Computed values

HSE06 hybrid DFT gives Ta2Ni3PdAu2 (I212121, orthorhombic) (remark: doubtful: it includes the strain energy of another functional's geometry) an energy per atom referenced to the C222 atomic arrangement of -24.09 meV per atom.
PET-OMAD-S (machine-learned potential) gives Mg2CdHg2Te5 (F222) an energy per atom referenced to the C222 atomic arrangement of -2.724 meV per atom.